Task: estimate the vdW-DF-cx result for Mn at the Cu position (MnCu) in lutetium copper arsenide LuCuAs2 (space group P4/nmm) (1-in-8 replacement).
Answer: density of states within about 0.4 eV of the Fermi level 0.233 states/eV per atom, spin polarisation near the Fermi level 5.02 %, net spin moment of the cell 4.393 μB and largest spin moment on one atom 3.503 μB